First-principles data

Within HSE06 on r2SCAN geometries, an In atom (neighbours O at 2.09, 2.11, 2.20, 2.20 and 2.27 Å; nearest metal Ga at 2.97 Å; 6.0 Å from the defect) at an O vacancy holding one H (charge 0; as H on metal; the missing O was bonded to 2 In, 1 Ga and 1 Zn; nearest metals In at 2.1 Å, Zn at 2.2 Å, In at 2.3 Å, Ga at 3.2 Å and Ga at 3.4 Å) in non-crystalline InGaZnO4 formed by cooling at 270 kelvin per picosecond (remark: a learned potential made the glass; it may ionize in a larger cell; this form is never the stable one in HSE06) is found to have a site-projected s spin magnetisation (PAW sphere) of 0.005 electrons, a n_p↑ − n_p↓ within the atomic PAW sphere of 0.001 electrons and a d-projected spin population within the atomic PAW sphere of 0.000 electrons.
An O atom (neighbours Ga at 1.84 Å (which has 3 O), Ga at 1.93 Å (5 O), In at 2.10 Å (6 O); 4.67 Å from the defect) at an O vacancy holding one H (charge 0; as H on metal; the missing O was bonded to 1 In and 2 Ga; nearest metals Ga at 1.8 Å, In at 2.2 Å, Ga at 2.3 Å, Ga at 3.3 Å and Ga at 3.7 Å) in indium gallium oxide (amorphous, 1 In per 2 Ga) was studied in HSE06 on r2SCAN geometries (remark: a learned potential made the glass; this form is never the stable one in HSE06), where its site-projected s spin magnetisation (PAW sphere) equals 0.006 electrons and its n_p↑ − n_p↓ within the atomic PAW sphere equals 0.069 electrons.
Within r2SCAN meta-GGA, an O atom (neighbours Ga at 1.92 Å (which has 5 O), Zn at 1.96 Å (4 O), In at 2.09 Å (4 O); 2.94 Å from the defect) at an O vacancy with one H 3.5 Å away (charge 0; as H on metal; the missing O was bonded to 3 In; the metals nearest to the vacant site are In at 2.0 Å, In at 2.3 Å, In at 2.5 Å, In at 2.8 Å and Zn at 3.4 Å) in non-crystalline In–Ga–Zn oxide with [In]:[Ga]:[Zn] = 5:1:6 (remark: a learned potential made the glass; it may ionize in a larger cell; this form is never the stable one in HSE06) is found to have a site-projected s spin magnetisation (PAW sphere) of 0.004 electrons and a n_p↑ − n_p↓ within the atomic PAW sphere of 0.044 electrons.
A Zn atom (neighbours O at 1.93, 1.93 and 2.08 Å; nearest metal Zn at 2.64 Å; 1.68 Å from the defect) with the most spin in its sphere at an O vacancy with one H 2.3 Å away (charge 0; as H on metal; the missing O was bonded to 1 In and 3 Zn; the metals nearest to the vacant site are Zn at 1.7 Å, Zn at 1.8 Å, Zn at 1.8 Å, In at 2.3 Å and Ga at 3.6 Å) in non-crystalline In–Ga–Zn oxide with [In]:[Ga]:[Zn] = 1:1:4 was studied in HSE06 on r2SCAN geometries (remark: a learned potential made the glass; it may ionize in a larger cell; this form is never the stable one in HSE06), where its site-projected s spin magnetisation (PAW sphere) equals 0.050 electrons, its n_p↑ − n_p↓ within the atomic PAW sphere equals 0.062 electrons and its d-projected spin population within the atomic PAW sphere equals 0.013 electrons.